[SevenNet-l3i5 (machine-learned potential)] ZrPd2O6 [P-31m, #162], -0.5% strain applied along the [1-100] axis: volume per atom = 12 Å^3/atom